Crystal  Symmetry  System  Method  Remark  Result
m-HfO<sub>2</sub>  -  complex of carbon at the oxygen position and nitrogen at the oxygen position (C<sub>O</sub>–N<sub>O</sub>), O site (3 × Hf, 2.04–2.14 Å), q = +1  r2SCAN  -  net Bader charge of one hafnium atom located 2.0 Å from the centre of the defect 2.47 e; average Bader charge of 2 O atoms 2.6 Å from the defect center -1.33 e; net Bader charge of one hafnium atom located 2.6 Å from the centre of the defect 2.56 e; net Bader charge of one hafnium atom located 2.7 Å from the centre of the defect 2.61 e; net Bader charge of one oxygen atom located 2.8 Å from the centre of the defect -1.26 e; average Bader charge of 2 O atoms 2.9 Å from the defect center -1.35 e
amorphous In-Ga-Zn oxide (In:Ga:Zn = 1:3:2)  -  O atom (neighbours Ga at 1.85 Å (which has 4 O), In at 2.14 Å (4 O), Zn at 2.14 Å (4 O), Zn at 2.16 Å (5 O); 2.4 Å from the defect) at an O vacancy (charge +2; the missing O was bonded to 1 In, 1 Ga and 2 Zn; nearest metals In at 2.4 Å, Zn at 2.5 Å, Zn at 2.8 Å, Ga at 3.0 Å and Ga at 3.3 Å)  r²SCAN ΔSCF  not checked against measurements; a learned potential made the glass; without the cell's charged background, about 0.2 eV higher per unit of positive charge  O 1s BE shift vs. mean O BE of the defect-free film 0.34 eV
gas-phase electron-impact dissociative ionization e + SnH<sub>3</sub>(NH<sub>2</sub>) → SnH<sub>2</sub>(NH<sub>2</sub>)⁺ + H + 2e  -  -  ωB97M-V//ωB97X-D3(BJ)  not checked against measurements  thermochemical threshold at 0 K 9.99 eV
Ga1 In1 O4 Zn1  #160  yttrium at the indium position (Y<sub>In</sub>)  DD-RSH-CAM  -  lowest stable net charge 0.00 e
In-Ga-Zn oxide (amorphous, 3:2:1 metal atomic ratio)  -  O atom (bonded to 3 In and 1 Ga; 3.84 Å from the defect) at interstitial H (charge +1; as a hydroxyl; nearest metals Ga at 2.4 Å, In at 2.6 Å, In at 2.9 Å, In at 2.9 Å and In at 3.1 Å)  LAK on r²SCAN geometries  such values missed their lab check; a learned potential made the glass; includes a lasting rearrangement of the glass  ¹⁷O C_Q 3.08 MHz
SiH2(NHtBu)2 adsorbed on bare InP(110)  -  undissociated, 0.68 molecules/nm²  r²SCAN+rVV10  this method missed its lab check  adsorption energy E<sub>ads</sub> (negative = exothermic) -1.34 eV
Ir(111) with 1.0 Br/nm² on the terrace  -  etch step *IrBr2 + *Br → IrBr3(g) (the Ir is an adatom, and takes Br from the terrace), surface area of 1.02 nm² per cell  rev-vdW-DF2//r²SCAN+rVV10  not checked against measurements; the product is barely a minimum  surface reaction energy before product desorption 0.16 eV
gas-phase reaction Al(CH3CH(CH2)CH3)2(MeCp) → Al(CH3CH(CH2)CH3)(MeCp)(CH3) + CH3CHCH2  -  -  transition-state theory on CCSD(T)//PBE0-D3(BJ) with Lindemann falloff  the same calculation in ωB97M-V missed its lab check on main-group rates; a bond opens before this saddle, over an unknown barrier  upper-limit log10 k (k in s⁻¹) at 300 °C with 100 Pa of N<sub>2</sub> as bath gas -3.6
gaseous iPrOH  -  name: isopropanol  binary-encounter-Bethe (BEB) theory on Hartree-Fock orbitals with an ωB97M-V threshold  not checked against measurements  electron-impact total ionization cross section (TICS) at 100 eV 9.57 Å²; electron-impact total ionization cross section (TICS) at 200 eV 7.81 Å²; electron-impact total ionization cross section (TICS) at 500 eV 4.67 Å²; electron-impact total ionization cross section (TICS) at 1000 eV 2.85 Å²
amorphous In-Ga-Zn oxide (In:Ga:Zn = 3:1:2)  -  Ga atom (bonded to 4 O; 2.90 Å from the defect) at an O vacancy holding one H (charge -1; as H on metal; the missing O was bonded to 2 In and 1 Ga; nearest metals Ga at 1.8 Å, In at 2.2 Å, In at 2.4 Å, Ga at 3.4 Å and Zn at 3.5 Å)  LAK on r²SCAN geometries  such values missed their lab check; a learned potential made the glass; it may ionize in a larger cell; metals trap two of the electrons, and in HSE06 such forms are almost never as stable as charge +1  ⁷¹Ga quadrupole coupling constant (C_Q) -15.9 MHz
α-cristobalite SiO<sub>2</sub> (101) with silanol number α<sub>OH</sub> = 4.9 nm⁻² (single silanols)  -  intact adsorbed (3-aminopropyl)triethoxysilane, surface concentration Γ = 0.61 nm⁻²  r²SCAN on r²SCAN+rVV10 geometries  -  change in vacuum level on adsorption (after minus before) -0.65 eV
amorphous In2O3  -  In atom (bonded to 6 O at 2.09 to 2.27 Å), defect-free, quenched sample 4  r²SCAN with semicore states  such values missed their lab check, which had only other elements; a learned potential made the glass  QCC C_Q for In-115 193 MHz
coincidence interface of B20 CoSi(001) with Ti-terminated TiN(111)  -  6:15 coincidence cell, rotation angle 0°, TiN strained by 1.5% and -2.4%  r²SCAN+rVV10  not checked against measurements; an idealized interface; the interface was relaxed in a higher electronic state; its electronic or magnetic state is unsure  W<sub>sep</sub>, cleavage plane in CoSi behind its interfacial layer 3.73 J/m2
bare Ru(0001)  -  ordered monolayer of the alkyne C8H6 (R-C≡CH → RCC* + ½ H2, R = phenyl), 3.97 molecules per nm², 2 per cell  optB88-vdW on rev-vdW-DF2 geometries  not checked against measurements  energy of reaction per attached molecule starting from the unfunctionalised substrate and the gas (negative if downhill) -2.78 eV
amorphous Ta54Al36C10  -  melt-quenched  PBEsol  a learned potential made the glass  typical spacing between each carbon atom and the closest other carbon atom 3.20 Å; typical distance from C to its nearest Al neighbor 2.46 Å; typical distance from C to its nearest Ta neighbor 2.12 Å; typical spacing between each aluminum atom and the closest other aluminum atom 2.60 Å; typical distance from Al to its nearest Ta neighbor 2.70 Å; typical spacing between each tantalum atom and the closest other tantalum atom 2.77 Å
Si(100)-(2×1):H with one H per dimer atom  -  tetrakis(ethylmethylamido)hafnium adsorbed, A = 1.18 nm² per cell  transition-state theory on r²SCAN+rVV10  not checked against measurements  activation energy for molecular desorption from the Arrhenius equation at 250 °C 0.70 eV; log₁₀ of the Arrhenius prefactor for desorption of the intact molecule, in s⁻¹, at 250 °C 19.6; log10(k<sub>des</sub>/s⁻¹) for molecular desorption at 150 °C 11.3; log10(k<sub>des</sub>/s⁻¹) for molecular desorption at 250 °C 12.9
wurtzite AlN with 12.5% Mg and 12.5% Zr on the cation sublattice  -  σ = 0, single SQS configuration, Al<sub>36</sub>Mg<sub>6</sub>Zr<sub>6</sub>N<sub>48</sub>  LDA  not checked against measurements  a 3.199 Å; lattice parameter c 4.952 Å
the reaction IrCl(CO)2* → Ir(CO)2* + Cl* on Si-terminated IrSi(011) (axes b < a < c)  -  -  rev-vdW-DF2  -  TS Ir···Cl distance (bond cleavage) 4.11 Å; abs(ν<sub>imag</sub>) at the TS, rigid slab 61 1/cm; transition-state net Bader charge of the adsorbate -0.92 e; ZPE correction to E<sub>a</sub>,fwd -0.01 eV
an isolated pair of neutral Si and Ta atoms  -  lowest electronic state found, relative to the separate atoms  scalar-relativistic Hartree-Fock  not checked against measurements; lacks spin-orbit coupling, which matters here  energy relative to the separated atoms at R = 1.5 Å 14.23 eV; energy relative to the separated atoms at R = 1.6 Å 9.005 eV; energy relative to the separated atoms at R = 1.8 Å 3.072 eV; energy relative to the separated atoms at R = 2 Å 0.419 eV; energy relative to the separated atoms at R = 2.2 Å -0.741 eV
monoclinic ZrO2  P21/c  Rh on Zr's site, in its lowest form at each charge  HSE06  the supercell may bias an open shell's anisotropy; not checked against measurements  CTL (0/-1) referenced to the valence band edge, cell volume changed hydrostatically by -1.5% 1.838 eV; CTL (0/-1) referenced to the valence band edge, cell volume changed hydrostatically by +1.5% 1.796 eV; (0/-1) charge transition level above the VBM at -2% biaxial strain in the (001) plane 2.055 eV; (0/-1) charge transition level above the VBM at +2% biaxial strain in the (001) plane 1.683 eV; thermodynamic transition level ε(0/-1) relative to the valence band maximum, uniaxial stress along [100] giving -1% strain 1.856 eV; thermodynamic transition level ε(0/-1) relative to the valence band maximum, uniaxial stress along [100] giving +1% strain 1.766 eV
Al(CH<sub>3</sub>CH(CH<sub>2</sub>)CH<sub>3</sub>)Cl* → AlCl* + CH<sub>3</sub>CH(CH<sub>2</sub>)CH<sub>3</sub>* on the Al-terminated RuAl(100) surface  -  -  optB88-vdW//rev-vdW-DF2  the same calculation in rev-vdW-DF2 missed its lab check  intrinsic activation energy of the surface step, from the adsorbed reactant 0.81 eV
CsCl-structured IrAl(110) with 1 F adatom/cell  -  slab supercell with a 101 Å² surface area per side  PBEsol+SOC + Boltzmann transport  the same calculation in r2SCAN missed its lab check on pure metals; a wider cell would probably scatter more  degree of diffuse electron scattering, 1 - p (0 when purely specular) 0.208; (ρ<sub>film</sub> − ρ<sub>0</sub>)·t/2 for a thick film with two identical surfaces, averaged over current directions 9.01 μΩ cm nm; surface-scattering contribution to the resistivity–thickness product per surface, thick-film limit, current along [001] 2.35 μΩ cm nm; surface-scattering contribution to the resistivity–thickness product per surface, thick-film limit, current along [1-10] 15.50 μΩ cm nm; diffuse-scattering cross-section of a single defect 1.4 Å²; increase in ρt over the clean surface, normalized to 1 defect per nm² 0.61 μΩ cm nm
Mo(CO)2 on the (110) surface of molybdenum precovered with 8.9 CO species per nm²  -  supercell area of 1.12 nm²  rev-vdW-DF2  an adsorbed state may be short-lived  adsorbate net charge from Bader charge analysis -1.23 e; adsorption-induced work function change -0.09 eV; top harmonic vibrational frequency of the adsorbed species 1359 1/cm
single Cu adatom on a monolayer of Cu adopting the in-plane lattice of W(110)  -  -  RPBE  the same calculation in r2SCAN+rVV10 missed its lab check on metal adatoms; the added element's arrangement is assumed  adatom adsorption energy E<sub>ads</sub> (gas-phase atom as zero, negative if bound) -2.578 eV